{"compound": "monoclinic InCrBr6 (indium chromium bromide)", "space_group": "C2, No. 5", "method": "r2SCAN+U+rVV10", "asymptotic Curie temperature [K]": -5.1}
{"compound": "hexagonal Ca-Ni-Ga compound Ca2NiGa3", "space_group": "P63/mmc, No. 194", "method": "r2SCAN", "remark": "metallic, and in good metals electrons carry most of the heat", "K/G": 1.47, "vl [km s⁻¹]": 4.98, "transverse acoustic velocity [km s⁻¹]": 2.97, "Debye-averaged speed of sound [km s⁻¹]": 3.29, "Debye temperature (ΘD) [K]": 370, "theoretical minimum κL [W m⁻¹ K⁻¹]": 0.87}
{"compound": "triclinic Li6Zr6HCl18", "space_group": "P1, No. 1", "method": "r2SCAN shifted to the HSE06 gap", "589 nm refractive index for polarization 55° off the c-axis": 2.02, "refractive index n at 28° from [100] (λ = 589 nm)": 2.06, "589 nm refractive index along an indicatrix axis inclined at 25° to b": 2.19}
{"compound": "triclinic C18H18N2O2", "space_group": "P-1, No. 2", "method": "r2SCAN+rVV10", "H–N nearest-neighbor distance [Å]": 1.02, "C–H nearest-neighbor distance [Å]": 1.08, "C–O nearest-neighbor distance [Å]": 1.22, "first-neighbor distance r(C–C) [Å]": 1.35, "C–N nearest-neighbor distance [Å]": 1.35}
{"compound": "triclinic KTaH2Cl8", "space_group": "P-1, No. 2", "method": "r2SCAN+rVV10", "unsigned quadrupole coupling constant (QCC) of Ta [MHz]": 266, "highest pure quadrupole resonance frequency of tantalum [MHz]": 54.1, "electric field gradient Vzz at H [×10²¹ V/m²]": 2.17, "asymmetry parameter of the electric field gradient at H": 0.02, "unsigned quadrupole coupling constant (QCC) of H [MHz]": 0.150, "highest pure quadrupole resonance frequency of hydrogen [MHz]": 0.113}
{"compound": "hexagonal La2HTe2F", "space_group": "P-6m2, No. 187", "method": "r2SCAN", "hull distance [meV per atom]": 11, "E_coh [eV per atom]": 4.87, "density ρ [g/cm^3]": 6.45, "formation energy with SOC [eV per atom]": -2.265}
{"compound": "triclinic AgVICl6", "space_group": "P1, No. 1", "method": "r2SCAN+rVV10", "magnetic polarization J [T]": 0.048}
{"compound": "Ba2CuAu4Ga3", "space_group": "P-4m2", "method": "r2SCAN", "ρλ along the worst axis [×10⁻¹⁶ Ω m²]": 25.0}
{"compound": "tetragonal Y-Sc-Cu compound YSc2Cu3", "space_group": "P4/mmm, No. 123", "method": "r2SCAN", "absorption cross section per unit volume of a small sphere in water from 400 to 700 nm [μm²/μm³]": 28, "absorption cross section per unit volume of a small sphere in water from 700 to 1350 nm [μm²/μm³]": 7.7}
{"compound": "Sc2TeS", "space_group": "R3m", "method": "r2SCAN", "N_3d(EF) of Sc in states/(eV·Sc atom)": 0.21, "N_5s(EF) of Te in states/(eV·Te atom)": 0.001, "N_5p(EF) of Te in states/(eV·Te atom)": 0.012, "N_3p(EF) of S in states/(eV·S atom)": 0.009}
{"compound": "monoclinic Au3(AsF6)2F6", "space_group": "P21/c, No. 14", "method": "r2SCAN+rVV10 shifted to the HSE06 gap", "refractive index n (λ → ∞)": 1.69, "electronic dielectric constant": 2.84, "optical constant n at 589 nm": 1.75, "long-wavelength birefringence": 0.205, "589 nm birefringence": 0.262, "direct absorption onset at α = 1 μm⁻¹ [eV]": 2.72}
{"compound": "TiRhIrAl", "space_group": "F-43m", "method": "r2SCAN", "atomic volume [Å³ per atom]": 14.2}